Within hybrid DFT (HSE06), KHg2GaS4 (I222) is found to have a calculated minimum vertical gap between the valence and conduction bands of 2.68 eV and a calculated Eg (with SOC) of 2.40 eV.
Within r²SCAN+rVV10, AlSi7C7N (Pmn21) is found to have an atomic volume of 10 Å³/atom.
Within SCAN, Be4CdPo5 (I-4) is found to have a ρ_calc of 7.35 g/cm³.
MoTa₂S₆ (No. 193) was studied in DFT (r2SCAN), where its atomic volume equals 20 Å³/atom.
Within r²SCAN+rVV10, the (001) matlockite-type lead fluorobromide surface is found to have a surface energy of 0.2 J/m^2.
the (101) Li₁₆Ca₈Si₇O₃₂ surface (No. 121) was studied in DFT (r2SCAN), where its surface energy equals 0.9 J/m^2.
Be₂₄Zn₇GeTe₃₂ (No. 215) was studied in r²SCANh, where its net magnetization equals 0.0 μB per atom.
Within hybrid DFT (HSE06), potassium tetratungstate (No. 147) is found to have a calculated electronic band gap of 3.4 eV.
AlPdF₇ (No. 14) was studied in hybrid DFT (HSE06), where its calculated minimum vertical gap between the valence and conduction bands equals 2.62 eV.
Sr23SiO24 (Cm) was studied in a fit to the RPA's screening (on r²SCAN's bands), where its range-separation parameter μ equals 1.35 Å⁻¹.
Rh₃Ni₃GeAs₃ (No. 187) was studied in DFT (r2SCAN), where its atomic volume equals 15 Å³/atom.
Cu2RuCl5 (Cm) was studied in revTPSS, where its ΔEf equals -0.4 eV atom⁻¹.